Simulation summary

Compound & Method & Remark & Result \\
\hline
MoCl3* → MoCl2* + Cl* on Mo(111) & rev-vdW-DF2 & - & stretched Mo-Cl bond length in the TS geometry (bond breaking) 3.53 Å; imaginary frequency of the transition state (magnitude, rigid slab) 50 1/cm; net adsorbate charge at the transition state from Bader analysis -1.25 e; ZPE difference between transition state and initial state -0.01 eV \\
reaction MoO2Cl2* + SiCl3* → MoO2Cl* + SiCl4* on the Si-terminated tetragonal MoSi2(112) surface & rev-vdW-DF2 & further bonds break past the saddle & stretched Mo-Cl bond length in the TS geometry (bond breaking) 2.44 Å; length of the forming Cl-Si bond in the transition state 2.50 Å; imaginary frequency of the transition state (magnitude, rigid slab) 51 1/cm; net adsorbate charge at the transition state from Bader analysis -2.82 e; ZPE difference between transition state and initial state -0.02 eV \\
Langmuir–Hinshelwood reaction between Mo(NH)Cl3* and H* giving Mo(NH)Cl2* and HCl* on Mo/N-terminated beta-Mo2N(001) & rev-vdW-DF2 & the program warned about an electronic state; the saddle is mainly another motion than the bond's breaking & stretched Mo-Cl bond length in the TS geometry (bond breaking) 4.95 Å; length of the forming Cl-H bond in the transition state 1.32 Å; imaginary frequency of the transition state (magnitude, rigid slab) 179 1/cm; net adsorbate charge at the transition state from Bader analysis -0.93 e; ZPE difference between transition state and initial state 0.01 eV \\
MoOCl4* + Si* → MoOCl3* + SiCl* on Si-terminated Mo5Si3(110) & rev-vdW-DF2 & - & stretched Mo-Cl bond length in the TS geometry (bond breaking) 3.04 Å; length of the forming Cl-Si bond in the transition state 2.20 Å; imaginary frequency of the transition state (magnitude, rigid slab) 96 1/cm; net adsorbate charge at the transition state from Bader analysis -1.74 e; ZPE difference between transition state and initial state -0.02 eV \\
MoOCl4(ads) → MoOCl3(ads) + Cl(ads) on Si-terminated Mo3Si(110) & rev-vdW-DF2 & - & stretched Mo-Cl bond length in the TS geometry (bond breaking) 3.22 Å; imaginary frequency of the transition state (magnitude, rigid slab) 56 1/cm; net adsorbate charge at the transition state from Bader analysis -2.29 e; ZPE difference between transition state and initial state -0.01 eV \\